First-principles data

the RPA on a reaction (on r2SCAN's orbitals) gives palladium tetrafluoride (Fdd2, #43) (reaction: release_F2) a RPA decomposition energy per F<sub>2</sub> released of 1.50 eV per molecule.